- amorphous-phase TiSi2O6, one H2 molecule, lowest-energy site in one cell, centered 3.09 Å from the nearest atom of the pristine glass, shortest contact H–O 2.90 Å: r2SCAN on r2SCAN+rVV10 geometries (remark: not checked against measurements; a learned potential made the glass) solution energy (relative to the free gas, negative if bound) -0.05 eV
- cobalt interstitial in amorphous Si3N4, q = 0, average of the lowest-energy sites of the cells: DFT-r2SCAN (remark: not checked against measurements; a learned potential made the glass; the guest binds to a flaw of the glass in some cells) incorporation energy with respect to bulk Co 1.30 eV, E_sol (ref. free Co atom) -3.33 eV
- cubic NiAl (Pm-3m), germanium-on-nickel substitution, rich conditions defined by equilibrium with the elemental solids or by vacancy formation energies falling to zero, other intermetallic or compound phases disregarded: DFT-r2SCAN (remark: not checked against measurements) Ge impurity formation energy in the Ni-rich limit, referenced to bulk Ge 2.52 eV, Ge impurity formation energy in the Al-rich limit, referenced to bulk Ge 1.47 eV
- tetragonal MoSi2 (I4/mmm), platinum at an interstitial site: optB86b-vdW on r2SCAN geometries (remark: not checked against measurements; may not be converged with the cell's size) E_sol(Pt) vs. bulk Pt 3.64 eV
- hydrogenated silicon nitride glass (SiN:H, H atomic fraction 20%) represented by Si44N62H26, one NO molecule, lowest-energy site in one cell, centered 2.97 Å from the nearest atom of the pristine glass, shortest contact N–H 2.44 Å: r2SCAN+rVV10 (remark: not checked against measurements; the glass is a bond-switching model; the search can miss sites where the gas takes an electron or reacts; a lower site may be missing) solution energy (relative to the free gas, negative if bound) -0.44 eV, zero-point correction to the dissolution energy 0.02 eV
- porous low-k organosilicate glass (SiCOH) with two methyl groups per three Si atoms (simulated as Si27C18O45H54), one HF molecule, lowest-energy site in one cell, centered 2.65 Å from the nearest atom of the pristine glass, shortest contact H–O 1.66 Å: rev-vdW-DF2 on r2SCAN+rVV10 geometries (remark: not checked against measurements; the glass is a bond-switching model) solution energy (relative to the free gas, negative if bound) -0.50 eV
- hydrogenated amorphous silicon carbide (SiC:H) with 42% H (modelled as Si40C44H60), one triplet O2 molecule, at one cell's lowest site, centred 2.07 Å from the nearest atom of the undisturbed glass, closest contact O to H 1.97 Å: r2SCAN+rVV10 (remark: not checked against measurements; the glass is a bond-switching model; the search can miss sites where the gas takes an electron or reacts) solution energy (relative to the free gas, negative if bound) 0.10 eV, zero-point correction to the dissolution energy 0.04 eV
- tetragonal TiAl3 (I4/mmm), lithium-on-titanium substitution: optB86b-vdW on r2SCAN geometries (remark: not checked against measurements) solution energy of Li relative to bulk Li and bulk Ti 1.49 eV